DFT results

With r2SCAN + one-dimensional multiphonon theory with HSE06 coupling, we obtain for Zn on Si's site next to interstitial Fe in diamond cubic Si [Fd-3m] (net spin 4 μB at charge 0 and 3 μB at charge -1) (remark: from an extrapolated curve; other routes probably dominate; such values missed their lab check badly, and real capture can be far faster) a direct multiphonon electron capture cross-section at 300 K, charge state 0 of 1.6e-16 cm² and a hole capture cross section by direct multiphonon emission at 300 K for the defect in charge state -1 of 2.2e-24 cm².

With RPBE//rev-vdW-DF2, we obtain for the reaction Ir(EtCp)(chd)* + H* → Ir(chd)* + EtCpH* on Ir(111) (EtCpH: 1-ethylcyclopentadiene, chd: 1,3-cyclohexadiene) (remark: this method puts whole depositions too far uphill) a reaction energy with each species adsorbed separately of -1.89 eV.

With ωB97M-V//r2SCAN+rVV10, we obtain for SiHMe3 adsorbed on chlorinated monoclinic HfO2(-111), with 2.3 terminal Cl and 6.9 bridging Cl per nm² (non-dissociative adsorption, θ = 0.76 nm⁻²) (remark: not checked against measurements) an Ead (negative values indicate attraction to the surface) of -0.47 eV.

With r2SCAN+rVV10//rev-vdW-DF2, we obtain for an adsorbed layer of CH₃C on Si-terminated C54-TiSi₂(111) (surface cell area 1.36 nm²) (remark: not checked against measurements; the surface itself rearranges; lies above a mixture of thinner and denser layers in rev-vdW-DF2) an average formation energy per adsorbate with respect to CH₄ and H₂ gases, 5.9 adsorbates/nm² of 2.16 eV.

Calculations on Al on In's site in bixbyite In2O3 [Ia-3] (on the In site with 6 O neighbours at a mean 2.19 Å, net spin 1 μB at charge +1 and 0 μB at charge 0, in a metastable form at charge 0) with r2SCAN meta-GGA (remark: such energies were too low in their lab check) yield a vertical PL energy, conduction band electron captured by the defect at q = +1 of 0.56 eV.

With PBEsol on r2SCAN geometries, we obtain for Ru migration by the vacancy mechanism in Al3Sc [Pm-3m] (on Al's site, paired with a vacancy of Al) (remark: not checked against measurements) an impurity–vacancy binding energy (positive if attractive) of -0.02 eV.

With HSE06 hybrid DFT, we obtain for interstitial molecular N₂ in amorphous In-Ga-Zn-O with In:Ga:Zn of 2:2:1 (site beside a cavity, molecular N₂ when q = 0, metal-bonded through only one N, N–In bond length 2.61 Å, n-type limit with EF at the CBM, vs. N₂ gas) (remark: a learned potential made the glass; not checked against measurements; without dispersion; one site in one model) a formation energy at charge 0 of 1.84 eV.

Calculations on C2/TiN(100) with mixed N/Ti termination with optB88-vdW//rev-vdW-DF2 (remark: the same calculation in rev-vdW-DF2 missed its lab check) yield a formation energy relative to CH₄(g) and H₂(g) of 5.16 eV.

Calculations on Ni₂Si thermal ALD (Ni(PF₃)₄ → SiH₄) on Ni-terminated delta-Ni₂Si(100) (b < a < c) (doses: 10 Pa for 2 s then 100 Pa for 10 s, with 5 s purges) with a mean-field microkinetic model on optB88-vdW//rev-vdW-DF2 (worse than guessing on published processes) (remark: this model missed its lab check; growth from the precursor alone may be false; saturation is unsure, as dense layers rebuild the surface; unlimited, CVD-like growth from an endless supply of gas, off the film's composition) yield a net growth per cycle (GPC) of Ni at 100 °C of 0.94 atoms/nm², a net growth per cycle (GPC) of Si at 100 °C of 1.9 atoms/nm², a net growth per cycle (GPC) of Ni at 200 °C of 1.1 atoms/nm², a net growth per cycle (GPC) of Si at 200 °C of 2.2 atoms/nm², a net growth per cycle (GPC) of Ni at 300 °C of 1.0 atoms/nm² and a net growth per cycle (GPC) of Si at 300 °C of 2.0 atoms/nm².

Calculations on the reaction ZrH* + F* + H2(g) → ZrH2* + HF(g) at a top Zr atom (originally bonded to already come out onto the surface, 6.4 Å from its site, and has 6 F) on fluorinated m-ZrO₂(1̄11) with 18.0 F/nm² (on a reconstructed surface, cell area 1.33 nm²) with r2SCAN+rVV10 (remark: not checked against measurements; includes a rearrangement of the surface; the surface has many rebuilt forms, and lower ones may exist; the surface is metastable, as it has a lower form) yield a ΔE_rxn for the ligand-uptake step of 1.93 eV.

Calculations on the gas-phase adduct of MoI₄ with SiH₄ preceding the silylation step that forms Mo(SiH₃)I₃ and HI (S = 1) with PBE0-D3(BJ)//ωB97X-D3(BJ) (remark: not checked against measurements) yield a H(298 K) − ΣH(free reactants, 298 K) of -6.9 kJ mol⁻¹.

Calculations on the elementary step cyclo[CH(SiH₂)CHCHCHCH]* → cyclo[CH(SiH)CHCHCHCH]* + H* on ScSi(010) (Sc/Si termination, lattice parameters c < a < b) with optB88-vdW//rev-vdW-DF2 (remark: the same calculation in rev-vdW-DF2 missed its lab check; the program warned about an electronic state) yield an activation energy (Ea) relative to the adsorbed reactant state of 0.73 eV.

With r2SCAN+rVV10//rev-vdW-DF2, we obtain for the reaction AlH2(Me-amd)* → AlH(Me-amd)* + H* on Al/Ni-terminated NiAl(110) (Me-amd: N,N'-dimethylacetamidinate) (remark: the same calculation in rev-vdW-DF2 missed its lab check) an activation energy (Ea) relative to the adsorbed reactant state of 0.05 eV and a transition-state energy referenced to the vapour-phase reactant of -2.57 eV.

With rev-vdW-DF2, we obtain for SiH2I adsorbed on Si-terminated ZrSi2(021) (axes c < a < b) (remark: this method missed its lab check) a formation energy E_f with respect to gaseous SiH₄, HI and H₂ of -1.94 eV.

Calculations on BaIr₂Si₂ [P2₁/c] (relaxed using the r2SCAN functional, b the shortest axis and a the longest) with PBEsol + Boltzmann transport with a constant mean free path (remark: the same calculation in r2SCAN missed its lab check; so anisotropic that a polycrystal's value can lie far from the mean) yield a Hall carrier concentration nH at 295 K (from the magnitude of the mean RH) of 2.14 ×10²² cm⁻³ and a Hall mobility at 295 K normalized to a 1 nm mean free path of 0.852 cm²/(V s).

With r2SCAN meta-GGA, we obtain for HfO₂:Y (Pca2₁, 18.8% cation-site substitution, 4.69% of O sites vacant for charge balance) (unstressed, one Hf₂₆Y₆O₆₁ special quasi-random structure, single-domain, long axis labelled 1, positive 3 along the polarization relative to the fluorite parent phase) (remark: not checked against measurements; the polar phase is strongly distorted) a stress-form piezoelectric constant (e33) of -0.11 C m⁻², a stress-form piezoelectric constant (e31) of 0.18 C m⁻², a stress-form piezoelectric constant (e32) of -0.17 C m⁻², a stress-form piezoelectric constant (e15) of 0.22 C m⁻² and a stress-form piezoelectric constant (e24) of 0.64 C m⁻².

Calculations on the reaction Si-O + H2O → Si-OH + H-O of one molecule with one Si-O bond in glassy MgSiO₃ (scission of a representative 1.62 Å bond, with 4 O around the attacked silicon and 2 Si subtending 122° at the leaving oxygen) with r2SCAN+rVV10 (remark: a learned potential made the glass; other bonds change too; the attacked bond doesn't fully break) yield a zero-point energy correction to the reaction energy (relative to the free gas and the empty glass) of 0.12 eV.

With r2SCAN meta-GGA, we obtain for W (tungsten) [Im3̄m] (strained along the (100) plane normal, no lateral cell relaxation) a minimum eigenvalue of the acoustic tensor at 15% tensile strain of 27.1 GPa.

Calculations on Ag_6 on the (101) surface of α-cristobalite SiO₂ bearing 4.9 F atoms per nm² (putative global minimum, unreacted with the surface) with r2SCAN+rVV10 (remark: this method missed its lab check) yield a binding energy per atom relative to isolated adatoms (positive = bound) of 1.47 eV, a ΔE per atom relative to bulk metal of 1.46 eV, a cluster binding energy per atom with respect to atoms in vacuum (> 0 if bound) of 1.71 eV, a binding energy relative to separate adsorbed clusters of 4 and 2 atoms (positive if bound) of 2.22 eV and a binding energy relative to separate adsorbed clusters of 3 and 3 atoms (positive if bound) of 3.32 eV.

With r2SCAN meta-GGA, we obtain for a free-standing 2.9 nm thick (110) film of Mo (molybdenum) [Im3̄m] (slab of 13 atomic layers, ordered N adlayer (7.1 atoms/nm²) on the top surface) a Fermi-level DOS normalized per conductor atom of 0.571 states/(eV atom).

With r2SCAN-D4/SMD//B3LYP-D4, we obtain for the conversion of H₂O₂ and SiH(OSiH₃)₃ to Si(OOH)(OSiH₃)₃ and H₂ in an aqueous medium (undissociated solutes at 1 mol L⁻¹ in pure water, no explicit solvent molecules) (remark: checked against only a few measurements) a G(products) − G(reactants) at 25 °C of -68.9 kJ mol⁻¹.

With r2SCAN+rVV10, we obtain for monolayer MoSe₂ with an adsorbed W_2 cluster (no chemical reaction with the support) (remark: this method missed its lab check; rests on an intact structure that is metastable against reacting with the surface) an energy of the heaped or upright form less the flat-lying form of 0.07 eV.

With B2GP-PLYP-D3(BJ)//ωB97X-D3(BJ), we obtain for gaseous CoH2Cl (name: chlorodihydridocobalt) (remark: not checked against measurements; the double hybrid and the other functionals disagree; a ground state's spin is unsure; a species has a lower, rearranged form) a vertical IP of 10.28 eV.

Calculations on an O atom (neighbours Ga at 1.87 Å (which has 4 O), Zn at 1.98 Å (4 O), Zn at 1.99 Å (4 O), In at 2.54 Å (4 O); 3.35 Å from the defect) at an O vacancy (charge 0; the missing O was bonded to 2 In and 1 Ga; nearest metals Ga at 1.5 Å, In at 1.8 Å, In at 2.5 Å, Ga at 3.4 Å and Zn at 3.5 Å) in a-InGaZnO (In:Ga:Zn = 3:1:2) (1 eV broadening, energies calibrated against the measured ZnO peak) with r2SCAN with half a core hole (remark: not checked against measurements; a learned potential made the glass) yield a X-ray absorption cross-section σ at O K-edge peak 1 of 2 of 1.55 Mb and an O K-edge absorption cross section at the 2nd of 2 peaks of 0.45 Mb.

With CCSD(T)//PBE0-D3(BJ), we obtain for the gas-phase reaction ZnBr2 → ZnBr + Br a molar reaction enthalpy at 298 K of 381.4 kJ mol⁻¹.

Calculations on the reaction Ru(tmm)(CO)3 → C7H5O3Ru* + H* (by C-H scission; Ru(tmm)(CO)3 = tricarbonyl(trimethylenemethane)ruthenium) at a full inhibitor layer of C6H6 (bound by C6H6 → C6H6*; 2.5 per nm²) on pristine Ru(0001) (1.57 nm² supercell) with rev-vdW-DF2//r2SCAN+rVV10 (remark: not checked against measurements; includes a rearrangement of the surface; the inhibitors move aside, over an unknown barrier) yield a ΔE_rxn (separated reactants → adsorbed products) of -1.91 eV.

Calculations on Si–N bond cleavage by HF together with H₃O⁺ in the silicon nitride cluster model Si(NH₂)(OH)₂-N(SiH₃)₂ in aqueous solution (microsolvated by 3 additional H2O, c(preassociated etchant) = 1 mol/L, associative path) with PBE0-D3(BJ)/SMD//B3LYP-D4 (remark: this method missed its lab check; probably overstates the barrier, as another protonated group would leave first; ωB97M-V's Si-N barriers are far below those from measured etch rates) yield an activation free energy at 25 °C (largest rise from the reactants or any earlier minimum) of 23.6 kJ mol⁻¹ and a log10 of the reaction rate per bond in 1/s from the Eyring equation at 25 °C with the preassociated etchant complex at 1 M of 8.7.

With CCSD(T)//ωB97X-D3(BJ), we obtain for gas-phase dissociative attachment (e + SnO(OH)₂ → OH + SnO(OH)⁻) (remark: not checked against measurements) a thermodynamic energy threshold E_thr at 0 K of 0.18 eV.

Calculations on gaseous SnMe3(NMe2) (name: (dimethylamido)trimethyltin) with binary-encounter-Bethe (BEB) theory on Hartree-Fock orbitals with an ωB97M-V threshold (remark: not checked against measurements) yield a peak electron-impact total ionization cross section (TICS) of 20.8 Å² and an electron ionization (EI) cross-section peak energy of 71 eV.

With ωB97M-V//r2SCAN+rVV10, we obtain for the reaction SiHCl(g) → SiHCl* (addition to dangling bonds; the Si atom bridges the two sites) at the two atoms of one dimer (bare Ge and bare Ge) on otherwise H-terminated Si(001)-(2×1) (2.36 nm² surface cell) (remark: not checked against measurements; one of the step's bonds has already formed) a reactant adsorption energy (negative if bound) of -1.90 eV.

With r2SCAN+rVV10, we obtain for monoclinic Hf₀.₇₅Zr₀.₂₅O₂ (P21/c) with uncompensated O vacancies on 1.56% of O sites (zero pressure, one Hf₂₄Zr₈O₆₃ SQS) (remark: not checked against measurements) a ΔE vs. Pca2_1 of -34.9 meV per formula unit.

With rev-vdW-DF2, we obtain for BO* on Al-terminated θ-CuAl₂(001) (remark: this method missed its lab check) a formation energy E_f with respect to gaseous BH₃, H₂O and H₂ of -1.77 eV.